Computed values

TiSi2(001) (C54, bare) vs. SiO2 (amorphous, 4.1 OH/nm²), initial uptake of tricarbonyl(trimethylenemethane)ruthenium after the inhibitor (dimethylamino)trimethylsilane (100 Pa; a full layer wherever it stays), partial pressure of the precursor: 10 Pa by transition-state theory on rev-vdW-DF2//r2SCAN+rVV10 (no better than guessing on published processes) (remark: this method missed its lab check on sticking probabilities; first steps on ideal surfaces, not a film's selectivity; one patch of a glass that a learned potential made; the limits are for a further step that takes 1 s or no time; the reference surface relaxed to a lower form; the slab has a lower form; this approach missed its lab check on selectivity; uptake on SiO2 is rough; uptake on TiSi2(001) is rough) => lower-bound estimate of the decadic logarithm of the uptake-rate ratio of TiSi2(001) to SiO2 at 150 °C 28.6, lower-bound estimate of the decadic logarithm of the uptake-rate ratio of TiSi2(001) to SiO2 at 250 °C 30.7, upper limit of log10 of the uptake rate on TiSi2(001) over that on SiO2 at 150 °C 41.9, upper limit of log10 of the uptake rate on TiSi2(001) over that on SiO2 at 250 °C 36.2